Computed values

Calculations on an O atom (in CO; bonded to C) of reacted COS (split into CO (on Rh) and S (on Rh)) on clean Rh(111) (surface coverage 1.01 nm⁻²) with PBEsol ΔSCF on r2SCAN+rVV10 geometries (remark: its lab check passed, but had no case like this; other products may be lower) yield an EB(O 1s) (EF = 0, calibrated to one experimental line) of 530.42 eV.
With PBE0-D3(BJ), we obtain for the gas-phase reaction SiMe3(StBu) → SiMe3(SH) + Me2C=CH2 a magnitude of the imaginary vibrational frequency at the first-order saddle point of 1102 1/cm, a r‡(C···H), breaking of 1.208 angstrom, a r‡(S···C), breaking of 2.870 angstrom and a forming S-H bond length in the transition state of 1.952 angstrom.
With LAK on r2SCAN geometries, we obtain for an O atom (bonded to 2 In, 1 Ga and 1 Zn at 1.88 to 2.34 Å) in amorphous phase of In-Ga-Zn-O with 1:1:4 cation stoichiometry (pristine structure from quench run 4) (remark: such values missed their lab check; a learned potential made the glass) a C_Q(¹⁷O) of 2.68 MHz.
With r2SCAN with HSE06 band edges + a polaron self-interaction correction, we obtain for Be_Al in ScAl7N8 (Cm) (ordered alloy, 2a site coordinated by 4 N at an average distance of 1.91 Å, under the growth conditions most favorable for this defect, Δμ_Be = -1.33 eV and Δμ_Al = -2.23 eV relative to the elemental phases) (remark: the host itself is unstable; the chemical potentials are unsure; not checked against measurements) a formation energy at the VBM for charge state 0 of 2.21 eV.
Calculations on an O atom (bonded to 1 In, 1 Ga and 2 Zn; 3.96 Å from the defect) at interstitial H (charge -1; as H on metal; nearest metals Ga at 1.7 Å, In at 1.9 Å, Zn at 2.7 Å, In at 3.1 Å and Zn at 3.2 Å) in amorphous phase of In-Ga-Zn-O with 1:1:2 cation stoichiometry with r2SCAN (remark: not checked against measurements; a learned potential made the glass; usually not the lowest form at this charge; without the cell's charged background, about 0.2 eV higher per unit of positive charge; with the core hole its sign may differ) yield an O 1s binding energy shift in the initial-state approximation, relative to the O mean in the pristine film of -0.38 eV and an initial-state chemical shift of the O 1s XPS binding energy from the same atom's defect-free value of 0.33 eV.
Calculations on NH3(ads) → NH2(ads) + H(ads) on Ru(0001) at a PhEt precoverage of 1.3 nm⁻² (1.59 nm² cell, PhEt: ethylbenzene) with r2SCAN+rVV10//rev-vdW-DF2 (remark: the same calculation in rev-vdW-DF2 missed its lab check on clean surfaces' barriers; the clean surface's cell may differ in width) yield a transition-state energy relative to that on the clean surface, both referenced to the gas phase of 0.37 eV.
With HSE06//r2SCAN+rVV10, we obtain for the removal of one surface atom as MgCl2(g) on initially bare MgO(100), after replacing 2.8 O per nm² by 2 Cl each (1.41 nm² cell) (remark: not checked against measurements; a rebuilt layer, which a real surface needn't reach; an upper bound) a removal energy at the easiest site found, with any ligands taken from the surface of 1.90 eV.
Calculations on dissociative electron attachment to gas-phase TiH2F2 yielding TiHF2⁻ + H with PBE0-D3(BJ)//ωB97X-D3(BJ) (remark: not checked against measurements) yield a minimum energy thermochemically required for the reaction at 0 K of 1.12 eV.
With HSE06-D3(BJ)//r2SCAN+rVV10, we obtain for the reaction O-H* + Si2Cl6 → O-Si(SiCl3)Cl2* + HCl at a full inhibitor layer of (dimethylamino)trimethylsilane (bound by SiMe3(NMe2) + H* → SiC3H9* + C2H7N; 0.7 per nm²) on methylated a-SiO2 representing SiOCH, with surface densities of 2.8 nm⁻² for Si-CH3 and 1.4 nm⁻² for OH (1.45 nm² periodic slab model) (remark: not checked against measurements; one patch of a glass that a learned potential made; the slab may have a lower form) a saddle-point energy relative to the isolated reactants of 0.79 eV, a barrier height measured from the adsorbed state of 1.47 eV, a change in transition-state energy due to the inhibitor (inhibited − uninhibited, most favorable site on each) of 0.61 eV, a reaction energy from the separated reactants to the adsorbed products of -0.44 eV and a reaction energy between isolated reactants and isolated products of -0.12 eV.
Calculations on the reaction cyclo[CH(SiI2)CHCHCHCH]* → cyclo[CH(SiI)CHCHCHCH]* + I* on Si-terminated TaSi2(10-12) with r2SCAN+rVV10//rev-vdW-DF2 (remark: not checked against measurements; the surface itself rearranges) yield a reaction energy with each species adsorbed separately of -0.51 eV.
Calculations on the reaction [C4H12NSi]* + Ru(tmm)(CO)3 → [C4H12NSi]Ru(tmm)(CO)2* + CO (Ru(tmm)(CO)3 = tricarbonyl(trimethylenemethane)ruthenium) at a full inhibitor layer of bis(dimethylamino)dimethylsilane (bound by SiMe2(NMe2)2 + H* → SiC4H12N* + C2H7N; 1.4 per nm²), less one molecule per cell, on Cu2O(100) with 5.6 bridging OH/nm² (model of native copper oxide) (1.43 nm² periodic slab model) with r2SCAN+rVV10 (remark: not checked against measurements; an unconfirmed saddle) yield a saddle-point energy relative to the isolated reactants of 1.48 eV and a barrier height measured from the adsorbed state of 2.26 eV.
Calculations on an excess Co atom in a SiC:H dielectric with 42% H (most stable site in each amorphous cell, cell-averaged) with HSE06 on r2SCAN geometries (remark: not checked against measurements; the glass is a bond-switching model) yield an E(0/−1) - E_VBM of 2.49 eV.
With HSE06, we obtain for Ca on Ga's site in wurtzite GaN (P63mc) (in its lowest form at each charge) (remark: not checked against measurements) a hydrostatic strain-induced shift in formation energy for charge state q = +1 at ΔV/V = -1.5%, with EF at the valence band maximum of 227 meV, a hydrostatic strain-induced shift in formation energy for charge state q = +1 at ΔV/V = +1.5%, with EF at the valence band maximum of -225 meV and a change in defect formation energy at +1% strain under uniaxial stress along [100] for charge state +1, most favorable orientation, Fermi level at the VBM of -66 meV.
With CCSD(T)//ωB97X-D3(BJ), we obtain for the gas-phase ion-pair formation e⁻ + PtMe2 → PtMe⁻ + CH3⁺ + e⁻ (remark: not checked against measurements) a minimum energy thermochemically required for the reaction at 0 K of 10.93 eV.
Calculations on the reaction O-GaMe2* → O-Ga(CH2)* + CH4 (hydrogen transfer between ligands; following O-H* + GaMe3 → O-GaMe2* + CH4; the grafted Ga is bonded to one O and one OH of the surface) on hydroxylated β-Ga2O3(010), with 5.8 terminal OH and 5.8 bridging OH per nm² (1.37 nm² cell) with rev-vdW-DF2//r2SCAN+rVV10 (remark: not checked against measurements; other bonds change too) yield a reaction energy with products at infinite separation of 0.03 eV, a reaction energy with products still adsorbed of -0.07 eV and a desorption energy of the gas-phase product of 0.10 eV.
With ωB97X-D3(BJ), we obtain for the gas-phase protolysis Ir(C2H4)2Cp + N2H4 → Ir(NH2NH)(C2H4)2 + CpH an Ir-N distance (new bond, first product) of 2.02 angstrom, a Mayer bond index for the Ir-N bond formed in the first product of 1.30, a Hirshfeld partial charge on the Ir atom of the first product of 0.12 e, a H-C distance (new bond, second product) of 1.11 angstrom and a Mayer bond order of the new H-C bond in the second product of 0.92.